Calculated properties

| formula | symmetry | case | theory | remark | result | experiment |
|---|---|---|---|---|---|---|
| Ge2C3 | C2/m | - | evGW0@r²SCAN | - | calculated E_g^dir 1.432 eV | - |
| HfTiCu | P4/nmm | - | MACE-MPA-0 (machine-learned potential) | - | bulk modulus B 114 GPa | - |
| SrTaN2 | #166 | constrained to the CaTaN2 lattice | r²SCAN | - | mean nearest-neighbour distance 2.219 Å; mean distance between the strontium site and the 6 closest atoms 2.474 Å | - |
| TiIrNiZn | #119 | - | PBEsol | - | density of states N(E) averaged over approximately E_F ± 0.2 eV 0.380 states/eV per atom; avg. Fermi velocity v_F 5.113 10⁵ m/s; isotropic shear modulus μ (Hill approximation) 78.64 GPa; modulus of elasticity (Hill average) 210.1 GPa; stiffness matrix element C11 267.9 GPa; stiffness matrix element C12 169.6 GPa | - |
| Y2NiAg | #38 | - | r²SCAN | - | lowest ω_opt(Γ) (< 0 if imaginary) 97.11 cm⁻¹ | - |
| TiSe2I2 | #12 | constrained to the ZrSe2I2 lattice | PET-OMat-S+D3(BJ) (machine-learned potential) | - | lowest ω_opt(Γ) (< 0 if imaginary) 45.67 cm⁻¹ | - |
| RbNaZnS2 | #15 | - | r²SCAN | - | average electron effective mass 0.28 m_0 | - |
| CsKPdCl4 | Pmmm | +1.5% biaxial strain in the (001) plane | LDA | - | strain energy 1.438 meV atom⁻¹; ⟨σ_∥⟩ (tension positive) 0.511 GPa | - |
| Ti2RhNi | #123 | constrained to the Sc2RhNi lattice | PBEsol | - | lowest ω_opt(Γ) (< 0 if imaginary) 55.10 cm⁻¹ | - |
| Mg3NBi | #221 | - | LDA | - | bulk modulus B 84 GPa | - |
| Ga4NP2Sb | #156 | [1-100] axis strained by +2%, remaining dimensions unchanged | vdW-DF2 | - | density of states N(E) averaged over approximately E_F ± 0.2 eV 0.112 states/eV per atom | - |
| CoSr2I6 | #12 | - | r²SCAN+rVV10 | - | total magnetic moment per atom 0.33 μ_B/atom | - |
| YSc2InN4 | #99 | under biaxial strain of +0.75% in the (001) plane | PBEsol on HSE06 bands + spin-orbit coupling | doubtful | direction-averaged μ_e at 300 K 198.9 cm²/Vs; mean electron mobility in the plane of strain at 300 K 298.1 cm²/Vs; out-of-plane electron mobility at 300 K under in-plane strain 0.479 cm²/Vs; μ_p normal to the strained plane at 300 K 18.48 cm²/Vs | - |
| LaPdAs | Cmcm | - | PBEsol | - | calculated band gap 0.00 eV | - |
| Na2HgSe2 | #139 | - | r²SCAN | - | unit cell dimension a 4.243 Å; cell length c 16.37 Å; volumetric mass density 4.559 g/cm3; mean nearest-neighbour distance 2.664 Å; shortest Na–neighbor distance in the first coordination shell 3.014 Å; longest Na bond length in the first coordination shell 3.038 Å | - |
| CdHg3Zn2Se6 | #1 | - | r²SCAN | - | frequency of the highest optical mode at Γ in the computed cell 208.9 cm⁻¹; energy of mixing ΔE_mix (reference states: Cd2ZnSe3 and Hg2ZnSe3, both in space group Imm2) 0.819 meV atom⁻¹ | - |
| V2S5 | C2/c | - | vdW-DF2 | - | maximum atom-resolved spin moment 2.047 μ_B | - |
| YZnGa | #186 | - | PBEsol | - | stiffness matrix element C33 126.3 GPa; stiffness matrix element C44 78.91 GPa; Poisson's ratio (Hill) 0.187; aggregate compressional wave velocity V_P 5.159 km/s; S-wave velocity of the polycrystalline material 3.201 km/s; Debye temperature from elastic constants 391.2 K | - |
| HfAuCuIn | #216 | - | r²SCAN | - | density of states N(E) averaged over approximately E_F ± 0.2 eV 0.312 states/eV per atom; avg. Fermi velocity v_F 7.617 10⁵ m/s; isotropic shear modulus μ (Hill approximation) 35.56 GPa; modulus of elasticity (Hill average) 98.45 GPa; stiffness matrix element C11 161.2 GPa; stiffness matrix element C12 131.9 GPa | - |
| TiRhAl2 | #187 | - | PET-OMAD-S (machine-learned potential) | - | E_form -0.50 eV per atom | - |
| YCuTe2 | #8 | - | HSE06 | - | V/N 28.5 Å3/atom | - |
| tialite (Al2TiO5) | - | - | HISS | - | calculated band gap 5.56 eV | - |
| Pt2Mg3In | Pn-3m | - | HSE06 | - | calculated band gap 0.00 eV | - |
| HfSnSe4 | C2/m | - | r²SCAN+D3(BJ) | - | E_form -0.94 eV per atom | - |
| Cd3Zn2STe4 | Cm | - | Stillinger-Weber (force field) | without LO-TO splitting | highest phonon wavenumber at q = 0 (without LO–TO splitting) 399 cm⁻¹ | - |
| Li5TlO4 | #10 | - | DD-r²SCANH | - | calculated E_g^dir 4.569 eV | - |
| hexagonal Mn3Ge | P63/mmc | - | PBEsol | - | total magnetic moment per atom 1.10 μ_B/atom | Mn3Ge (D0_22, I4/mmm): saturation moment per atom = 0.23 μB (298 K, composition Mn3.4Ge) |
| V3Mo5 | Im-3m | - | PBEsol | - | V/N 14.4 Å3/atom | - |
| Li2CrO2 | #164 | - | r²SCAN | not the ground state | total magnetic moment per atom 0.59 μ_B/atom | - |
| SnGeSeTe | P21/m | - | TM | doubtful: it includes the strain energy of another functional's geometry | E_form -0.22 eV per atom | - |
| Li2SiF6 | P-31m | - | vdW-DF2 | - | E_form -3.29 eV per atom | Li2SiF6 (P321): formation enthalpy = -688.1 kcal/mol, or -3.315 eV/atom (298 K) |
| Y2RuAl | #123 | - | HSE06 | - | density of states N(E) averaged over approximately E_F ± 0.2 eV 0.363 states/eV per atom; avg. Fermi velocity v_F 5.792 10⁵ m/s; isotropic shear modulus μ (Hill approximation) 51.12 GPa; modulus of elasticity (Hill average) 128.1 GPa; stiffness matrix element C11 165.3 GPa; stiffness matrix element C12 51.35 GPa | - |